Calculations on Sr₄Ca₃ (space group I4/mmm, no. 139) with optB88-vdW (remark: doubtful: it includes the strain energy of another functional's geometry) yield a formation enthalpy of 0.0 eV/atom.
Calculations on a 2D slab of ZrSn₂PtSe₈ (space group C2, no. 5) (1 ML) with r²SCAN+rVV10 yield a formation enthalpy of -0.6 eV/atom.
With r²SCAN+rVV10, we obtain for NbNiGe (space group Pnma, no. 62) a formation enthalpy of -0.6 eV/atom.
Calculations on BaNiSi (space group P4/nmm, no. 129) with WC (remark: doubtful: it includes the strain energy of another functional's geometry) yield a formation enthalpy of -0.5 eV/atom.
With PBEsol, we obtain for Ni2BiSbP2 (space group P21) a formation enthalpy of -0.2 eV/atom.
With PET-MAD-S 1.6 (machine-learned potential), we obtain for HfScNbB6 (space group P-6m2) a formation enthalpy of -1.0 eV/atom.
Calculations on Hf₃Au₂CuAl₃ (space group P6̄2m, no. 189) with PET-MAD-S 1.6 (machine-learned potential) yield a formation enthalpy of -0.5 eV/atom.
With MACE-MPA-0 (machine-learned potential), we obtain for ordered NpAs₀.₇₅P₀.₂₅ (space group Im3̄m, no. 229) a formation enthalpy of -0.6 eV/atom.
With SevenNet-l3i5 (machine-learned potential), we obtain for Hf₃TiCrN₄ (space group Cm, no. 8) a formation enthalpy of -1.3 eV/atom.
With PET-OMAD-S (machine-learned potential), we obtain for Ti₂TaSi₆ (space group C222, no. 21) a formation enthalpy of -0.6 eV/atom.
With r2SCAN, we obtain for lead zirconate (space group P2₁/c, no. 14) a formation enthalpy of -2.7 eV/atom.
With optPBE-vdW, we obtain for RuCuZn₂ (space group R3̄m, no. 166) (remark: doubtful: it includes the strain energy of another functional's geometry) a formation enthalpy of 0.0 eV/atom.
With PET-OMat-S (machine-learned potential), we obtain for Ta5Rh4Pd (space group P4/mmm) a formation enthalpy of -0.4 eV/atom.
With r2SCAN, we obtain for ordered Y₂NiAl₀.₇₅Ga₀.₂₅ (space group I4/mmm, no. 139) a formation enthalpy of -0.4 eV/atom.
Calculations on perovskite calcium ruthenium trioxide with PBEsol yield a formation enthalpy of -1.9 eV/atom.
Calculations on V3PN (space group Cmcm) with r2SCAN yield a formation enthalpy of -1.1 eV/atom.
Calculations on CsHg (space group P-1) with HSE06 yield a formation enthalpy of -0.2 eV/atom.
With r2SCAN, we obtain for tungsten digermanide (space group Cmcm, no. 63) a formation enthalpy of 0.4 eV/atom.
Calculations on Ag₂Zn₂Sn (space group P4/mbm, no. 127) with vdW-DF3-opt1 (remark: doubtful: it includes the strain energy of another functional's geometry) yield a formation enthalpy of 0.0 eV/atom.
With PBEsol, we obtain for ScTiP (space group P4/nmm, no. 129) a formation enthalpy of -1.2 eV/atom.
With r²SCAN+D3(BJ), we obtain for a sheet of Re2S3Se (space group P-1) (1 layer) a formation enthalpy of -0.6 eV/atom.
Calculations on Fe₆GeGa (space group P6̄m2, no. 187) with r2SCAN (remark: doubtful: it includes the strain energy of another functional's geometry) yield a formation enthalpy of -0.1 eV/atom.
Calculations on ScTlGeCl₆ (space group P312, no. 149) with vdW-DF3-opt2 (remark: doubtful: it includes the strain energy of another functional's geometry) yield a formation enthalpy of -1.6 eV/atom.
With r2SCAN, we obtain for orthorhombic cesium lead chloride (space group Pnma, no. 62) a formation enthalpy of -1.8 eV/atom.
With SG4, we obtain for In₅AlAs₄Sb₂ (space group Pm, no. 6) a formation enthalpy of -0.1 eV/atom.
With LDA, we obtain for KSnFI₂ (space group P2₁/m, no. 11) (remark: doubtful: it includes the strain energy of another functional's geometry) a formation enthalpy of -1.8 eV/atom.
Calculations on Al₂NP (space group Cm, no. 8) with r²SCAN+D4 yield a formation enthalpy of -1.0 eV/atom.
With LDA, we obtain for ordered LuSe₀.₂₅S₀.₇₅ (space group Pm3̄m, no. 221) (remark: doubtful: it includes the strain energy of another functional's geometry) a formation enthalpy of -1.9 eV/atom.
Calculations on EuAgSeF (space group P4/nmm, no. 129) with SevenNet-l3i5 (machine-learned potential) yield a formation enthalpy of -2.0 eV/atom.
With WC, we obtain for Fe₁₃Si₂ (space group C2/m, no. 12) (remark: doubtful: it includes the strain energy of another functional's geometry) a formation enthalpy of -0.2 eV/atom.
Calculations on K₃YCl₆ (space group R3̄, no. 148) with PBEsol yield a formation enthalpy of -2.2 eV/atom.
Calculations on TiV₂Ir (space group F4̄3m, no. 216) with TM (remark: doubtful: it includes the strain energy of another functional's geometry) yield a formation enthalpy of -0.5 eV/atom.